Computed values

| compound | symmetry | system | method | remark | result | lab value |
|---|---|---|---|---|---|---|
| Ti4V3Mn5 (011) surface | Amm2, No. 38 | - | the study of adsorption in HSE06 (starting from r²SCAN's structures) | on one of two sides that nearly tie | E_ads(H) from HSE06 -1.001 eV | - |
| TbPd2Ge | Pnma, No. 62 | - | r2SCAN | 4f moments left out | magnetic moment 0.00 μB/atom | - |
| La3BeScS7 | P63 | - | r2SCAN | - | bulk modulus B_0 57 GPa | - |
| Mg8Pt4B | Fd-3m | (111) surface | RPBE | - | adsorption energy of atomic nitrogen at the GGA-RPBE level -0.18 eV | - |
| La3Si2O (1-10) surface | P-1, No. 2 | - | r²SCAN+rVV10 | - | vacuum work function 2.53 eV | - |
| half-Heusler NbCoSb | F-43m | (110) surface | BEEF-vdW, on RPBE's structures | - | H adsorption energy (BEEF-vdW) -0.52 eV; OH adsorption energy (BEEF-vdW) -1.41 eV; ΔΔE_ads(H − OH) from DFT with BEEF-vdW 0.88 eV | - |
| Hg7Cd24AuTe32 | P-43m | - | r²SCAN+rVV10 | - | magnetic moment 0.00 μB/atom | - |
| Zr10Sn3Sb3 | P-62m, No. 189 | - | r²SCAN+rVV10 | - | bulk modulus B_0 112 GPa | - |
| C54 TiGe2 | Fddd | (001) surface | r2SCAN | - | vacuum work function 4.18 eV | - |
| Ag2GaAlSe4 | I-4, No. 82 | - | HSE06+D3 | - | V/N 23.8 Å³/atom | - |
| Li2In2SiS6 (010) surface | Cc, No. 9 | - | band alignment (HSE06, as a correction to r²SCAN+rVV10) | - | HER driving force of conduction-band electrons at pH 7 from HSE06 -0.09 eV; band-edge overpotential for oxygen evolution χ(O₂) at pH 7 (HSE06) 2.10 eV; min(HER margin, OER margin) at pH = 7 (HSE06, most stable surface) -0.09 eV | - |
| Zr4PtAl (100) surface | I422, No. 97 | - | r2SCAN | - | vacuum work function 3.27 eV | - |
| Mg2Sn3O8 | P63mc | (10-10) surface | r²SCAN+rVV10 | a learned potential puts a cut that couldn't be used 0.48 J/m² lower | CBM depth below vacuum (semi-local functional) 4.72 eV; ionization potential (semilocal DFT) 7.62 eV | - |
| CeNBr | P4/nmm, No. 129 | Al_{i} | the study of a defect (r²SCAN, against HSE06's band edges) | - | mid-gap defect formation energy in the most favourable chemical-potential limit 1.95 eV; formation energy of the interstitial with the Fermi level at midgap, referenced to the pure element -0.36 eV | - |
| K2Sc3Te6 | C2/m, No. 12 | - | r²SCAN+rVV10 | - | D_calc 4.37 g/cm^3; formation energy with respect to competing phases 32 meV per atom; E_coh 4.04 eV per atom; DOS at the Fermi level 0.18 per eV per atom | - |
| CdIn2F4 | I4/mmm, No. 139 | - | r²SCAN+rVV10 | - | bulk modulus B_0 43 GPa | - |
| Ag7Sn3 | C2/m | - | r²SCAN+rVV10 | - | V/N 19.0 Å³/atom | - |
| Y16Al15VO48 (1-11) surface | P-1, No. 2 | - | r2SCAN | - | surface energy per unit area 1.64 J/m^2 | - |
| Bi2SiO5 | Cmc21 | - | r²SCANh | - | theoretical bandgap 4.04 eV | - |
| La2RhSi | Amm2 | - | r²SCAN+rVV10 | - | D_calc 6.87 g/cm^3; formation energy with respect to competing phases 48 meV per atom; E_coh 5.56 eV per atom; DOS at the Fermi level 1.01 per eV per atom | - |
| ε-Ag3Sn | - | - | r2SCAN | - | G-modulus 27 GPa; Young's modulus 74 GPa | Young's modulus 78.9 GPa (nanoindentation) |
| NiIr7N16 | P1, No. 1 | - | HSEsol | - | D_calc 12.88 g/cm^3; formation energy with respect to competing phases 255 meV per atom | - |
| Ca(OH)2-II (110) surface | - | - | r2SCAN | - | VBM depth below vacuum 5.09 eV | - |
| CdZn2Te3 | Cc | - | HSE06 | - | V/N 31.0 Å³/atom | - |
| LaGd3Ta12O36 | Cm | (010) surface | r2SCAN | - | VBM depth below vacuum 6.75 eV | - |
| Zr3S (211) surface | P4_2/n, No. 86 | - | r2SCAN | - | surface energy per unit area 1.53 J/m^2 | - |
| Ca16Sn15AsO48 | P-1, No. 2 | - | r2SCAN | - | site magnetic moment (max.) 0.16 μ_B; saturation magnetic polarisation J_s 0.00 T; energetic preference for ferromagnetism over the lowest-lying alternative ordering -6 meV per magnetic atom | - |
| Ba16O15Cl | Im-3m | - | r²SCAN0 | - | formation energy from the elements -2.68 eV per atom | - |
| hexagonal Dy2O3 | - | Br_{i} | the study of a defect (r²SCAN, against HSE06's band edges, with one trapped carrier's self-interaction removed) | - | mid-gap defect formation energy in the most favourable chemical-potential limit 4.20 eV; formation energy of the interstitial with the Fermi level at midgap, referenced to the pure element 3.12 eV | - |
| TbMgNi | Cmcm, No. 63 | - | r2SCAN | - | formation energy from the elements -0.31 eV per atom | - |
| Ba8W7N24S (100) surface | P1, No. 1 | - | r2SCAN | may be polar | surface energy per unit area 0.56 J/m^2 | - |
| SbI3Cl8 | P-1 | - | r²SCAN+rVV10 | - | magnetic moment 0.00 μB/atom | - |